Simulation summary

LDA run on YS2 in C2/m, (010) surface, 4.3 Å film finished: electron affinity = 3.71 eV
LDA (VWN) run on rhombohedral W7Mo in No. 166, tantalum-for-molybdenum substitution, 1/4 substitution finished: average DOS within approximately ±0.4 eV of the Fermi level = 0.539 states/eV per atom
LDA run on tetragonal TlHF2 in No. 140, (100) surface, film 5.9 angstroms in thickness finished: electron affinity = 3.76 eV
optPBE-vdW run on monoclinic Sr3Zn2Al7 in No. 12, neutral strontium vacancy (16-fold site), 36-atom host supercell, chemical potentials taken from the elemental phases (remark: doubtful: it includes the strain energy of another functional's geometry) finished: formation energy E_f = 1.84 eV
PBEsol run on hexagonal Ti4InN3 in No. 194, oxygen-for-nitrogen substitution (site 1 of 2), with 4.17% oxygen finished: theoretical gap between the highest occupied and lowest unoccupied levels = 0.000 eV
HSE06 run on chalcopyrite CdSiAs2 in No. 122, bismuth-for-cadmium substitution, 1/8 substitution finished: theoretical gap between the highest occupied and lowest unoccupied levels = 0.000 eV
HISS run on orthorhombic Au2SnBi in No. 59, (001) surface, film 7.8 angstroms in thickness (remark: doubtful: it includes the strain energy of another functional's geometry) finished: specific surface energy = 0.37 J/m^2
HISS run on CaTl2Br4 in C2/m, (100) surface, 12.2 Å film (remark: doubtful: it includes the strain energy of another functional's geometry) finished: specific surface energy = 0.07 J/m^2
GW (G0W0@r2SCAN) run on orthorhombic Ca2ZnO3 in No. 36, sulfur-for-oxygen substitution (4-fold site), 1/24 substitution finished: theoretical max. energy gap near E_F = 3.809 eV, theoretical gap between the highest occupied and lowest unoccupied levels = 3.809 eV
SOGGA11 run on orthorhombic SrCuO2 in No. 63 finished: average DOS within approximately ±0.4 eV of the Fermi level = 0.188 states/eV per atom
PBEsol run on Ta3NbNi16Al4 in P-43m finished: average DOS within approximately ±0.4 eV of the Fermi level = 0.824 states/eV per atom, maximum phonon frequency at Γ (simulation cell) = 431.7 cm⁻¹
r2SCAN+SOC run on Ti8Co2PdSb4 in C2, Hf substituting for Ti, 1 in 16 (remark: doubtful: it includes the strain energy of another functional's geometry) finished: substitution energy E_sub = 0.08 eV
SG4 run on trigonal TiNb5Al2C4 in No. 164, neutral niobium-on-titanium antisite defect, 48-atom simulation cell finished: average DOS within approximately ±0.4 eV of the Fermi level = 0.291 states/eV per atom
PBEsol run on Sr3Cu2O5 in Immm, (010) surface, 5.9 Å film finished: theoretical lowest direct band-gap energy E_dir = 0.210 eV
PET-OMAD-S (machine-learned potential) run on K4CuAgSbBi in Cm finished: enthalpy of formation = -0.29 eV/atom
HISS run on Pd2S3 in Pmmn, sheet, 2 layers finished: theoretical lowest direct band-gap energy E_dir = 1.811 eV
SG4 run on orthorhombic Sc5Co2In4 in No. 55 finished: theoretical energy band gap = 0.00 eV
MACE-MPA-0+D3(BJ) (machine-learned potential) run on Sc4GaN5 in Immm finished: lowest ω_opt(Γ) (< 0 if imaginary) = 57.74 cm⁻¹
MACE-MPA-0 (machine-learned potential) run on orthorhombic Cu2O in No. 63, (110) surface, film 13.1 angstroms in thickness finished: specific surface energy = 0.28 J/m^2
r²SCAN run on tetragonal La4Rh in No. 141, calcium-for-lanthanum substitution, 1/24 substitution finished: substitution energy E_sub = 0.21 eV
MACE-MPA-0 (machine-learned potential) run on tetragonal Zr2AgAl in No. 139 finished: enthalpy of formation = -0.25 eV/atom
PBEsol run on rhombohedral BaAg3Te3 in No. 148, neutral silver vacancy, 28-atom host supercell, chemical potentials taken from the elemental phases finished: formation energy E_f = 0.99 eV
TM run on monoclinic Hf3Zr3Fe8In2 in No. 8 finished: average DOS within approximately ±0.4 eV of the Fermi level = 0.995 states/eV per atom
HISS run on Ni3Bi2Te2, (001) film, around 12 Å in thickness, indices relative to the ordered structure's axes, outermost Bi exchanged for Sb finished: average DOS within approximately ±0.2 eV of the Fermi level = 0.434 states/eV per atom
r²SCAN run on cubic TiPdNiAl in No. 216, (110) surface, film 8.5 angstroms in thickness finished: mean NN distance = 2.518 angstrom, film thickness measured between the outermost atomic centers = 6.466 angstrom, separation of the closest pair of atoms = 2.417 angstrom
MVS run on Nb2Si in I4/mcm, (100) surface, 6.1 Å film finished: electron work function = 3.49 eV
HSE06 run on TaCoSi in F-43m, Nb substituting for Ta, 1 in 8 finished: theoretical max. energy gap near E_F = 1.819 eV, theoretical gap between the highest occupied and lowest unoccupied levels = 1.819 eV
r2SCAN+SOC run on triclinic HfZr5C5 in No. 2, neutral zirconium vacancy (site 1 of 3), 33-atom simulation cell finished: average DOS within approximately ±0.4 eV of the Fermi level = 0.308 states/eV per atom
PBEsol+D3 run on I in P2/c, neutral I vacancy (site 1 of 2), 32-atom cell, from the pure elements (remark: doubtful: it includes the strain energy of another functional's geometry) finished: formation energy E_f = 0.94 eV
HISS run on InGaAl3Sb5 in R3m, (11-20) surface, 6.6 Å film finished: ionization energy = 5.38 eV
r²SCAN run on monoclinic Cd6Te4SSe in No. 8 finished: cell volume per atom = 32.4 Å3/atom
PET-MAD-S 1.6 (machine-learned potential) run on monoclinic Ti3MoN2 in No. 12, (100) surface, film 12.7 angstroms in thickness finished: specific surface energy = 1.97 J/m^2